First-principles data

| Compound | Symmetry | Theory | Remark | Mixing enthalpy with respect to P63/mmc In<sub>2</sub>Sb and P63/mmc Ga<sub>2</sub>Sb [meV/atom] |
|---|---|---|---|---|
| InGa<sub>3</sub>Sb<sub>2</sub> | P-3m1, No. 164 | r²SCAN | doubtful: the cell and its end members may not have kept one structure | -11.14 |